optB86b-vdW run on 5-layer stack of WS2 in AbA BcB CbC BcB AbA stacking, sites labeled bottom to top, uppercase for anions and lowercase for cations (remark: not checked against measurements) finished: spacing between the facing atomic planes of layers 1 and 2 (from the bottom) = 3.067 Å, spacing between the facing atomic planes of layers 2 and 3 (from the bottom) = 3.074 Å, spacing between the facing atomic planes of layers 3 and 4 (from the bottom) = 3.074 Å, spacing between the facing atomic planes of layers 4 and 5 (from the bottom) = 3.067 Å
r²SCAN+rVV10 run on a 5-layer stack of BN in Ab Bc Cb Ba Ac stacking, sites lettered from the bottom, anions in capitals finished: spacing between the facing atomic planes of layers 1 and 2 (from the bottom) = 3.278 Å, spacing between the facing atomic planes of layers 2 and 3 (from the bottom) = 3.273 Å, spacing between the facing atomic planes of layers 3 and 4 (from the bottom) = 3.261 Å, spacing between the facing atomic planes of layers 4 and 5 (from the bottom) = 3.277 Å
rev-vdW-DF2 run on a 5-layer stack of WSe2 in AbA BcB CaC BcB AbA stacking, sites lettered from the bottom, anions in capitals (remark: not checked against measurements) finished: spacing between the facing atomic planes of layers 1 and 2 (from the bottom) = 3.184 Å, spacing between the facing atomic planes of layers 2 and 3 (from the bottom) = 3.184 Å, spacing between the facing atomic planes of layers 3 and 4 (from the bottom) = 3.184 Å, spacing between the facing atomic planes of layers 4 and 5 (from the bottom) = 3.184 Å